Computed values

r²SCAN+rVV10 predicts that Cs3AgCa2Cl9 (No. 164) has a mean atoms-in-molecules (AIM) basin volume for Cs of 38.0 Å^3, a mean atoms-in-molecules (AIM) basin volume for Ag of 16.0 Å^3, a mean atoms-in-molecules (AIM) basin volume for Ca of 12.6 Å^3 and a mean atoms-in-molecules (AIM) basin volume for Cl of 32.2 Å^3.